Compound & Space group & Method & Remark & Energy of formation [eV per atom] & expt. \\
\hline
orthorhombic Pt$_{3}$Pd$_{4}$ & #44 & PET-OMat-S (machine-learned potential) & - & -0.03 & - \\
monoclinic SrO$_{6}$Br$_{2}$ & #15 & HSE06 hybrid DFT & - & -0.63 & - \\
VS & P63mc & RPA@PBEsol & doubtful: it includes the strain energy of another functional's geometry & -0.63 & VS (B8, P63/mmc): formation enthalpy = -188 kJ/mol (298 K) \\
hexagonal Pt$_{3}$NbS$_{4}$Se$_{4}$ & #187 & HSE06+D3(BJ) & doubtful: it includes the strain energy of another functional's geometry & -0.14 & - \\
Cr3Pt4 & I4/mmm & PET-OMat-S (machine-learned potential) & - & -0.14 & - \\
tetragonal CdPb$_{3}$SSe$_{3}$ & #99 & DFT-LDA & - & -0.50 & - \\
tetragonal CdTl$_{2}$GeO$_{4}$ & #82 & DFT (PBEsol) & - & -1.18 & - \\
tetragonal Mn$_{5}$WHf$_{4}$ & #123 & r2SCAN meta-GGA & doubtful & 0.02 & - \\